Q: What does PET-OMat-S (machine-learned potential) give for SrPtCuGa2 [P4/nmm, No. 129]?
A: The heat of formation is -0.59 eV/atom.

Task: estimate the r2SCAN meta-GGA result for Sc4PtNi3 [R-3m, No. 166].
Answer: heat of formation -0.71 eV/atom

Q: What does RPA@r²SCAN give for Hg2Mo2Ni3Ir [I4mm, No. 107]?
A: The heat of formation is 0.08 eV/atom.

Q: What does DFT-LDA give for PtPd8Sn2 [Immm, No. 71] (remark: doubtful: it includes the strain energy of another functional's geometry)?
A: The heat of formation is -0.28 eV/atom.

Q: What does DFT (PBEsol) give for MgYPd2 [P4/mmm, No. 123]?
A: The heat of formation is -0.77 eV/atom.

Task: estimate the PET-MAD-S 1.6 (machine-learned potential) result for Ti4Ru5Al [P4/mmm].
Answer: heat of formation -0.85 eV/atom

Task: estimate the DFT (PBEsol) result for LuTaN2O [Fmmm, No. 69].
Answer: heat of formation -1.92 eV/atom

Task: estimate the SCAN+rVV10 result for Al4Zr4Te3Se [I4mm] (remark: doubtful: it includes the strain energy of another functional's geometry).
Answer: heat of formation -0.32 eV/atom

Task: estimate the r²SCAN+SOC result for HfZr2Ti4N7 [R3m] (remark: doubtful: it includes the strain energy of another functional's geometry).
Answer: heat of formation -1.90 eV/atom

Task: estimate the DFT (PBEsol) result for ordered In0.4Al0.6P0.4As0.6 [Imm2, No. 44].
Answer: heat of formation -0.36 eV/atom

Q: What does PET-OMAD-S (machine-learned potential) give for Y4CTe2 [C2/m, No. 12]?
A: The heat of formation is -0.98 eV/atom.

Q: What does PET-OMAD-S (machine-learned potential) give for Ca4Ga2N [I41/amd]?
A: The heat of formation is -0.65 eV/atom.

Q: What does RPA@r²SCAN give for Li2SOH2 [Pmn21, No. 31]?
A: The heat of formation is -1.28 eV/atom.

Q: What does r2SCAN meta-GGA give for ordered Mo0.5W0.5O3 [P4mm, No. 99]?
A: The heat of formation is -2.19 eV/atom.

Task: estimate the r2SCAN meta-GGA result for PdNi5 [P-3m1, No. 164] (remark: doubtful: it includes the strain energy of another functional's geometry).
Answer: heat of formation 0.07 eV/atom

Task: estimate the r2SCAN meta-GGA result for V3Se4 [C2/m, No. 12].
Answer: heat of formation -0.92 eV/atom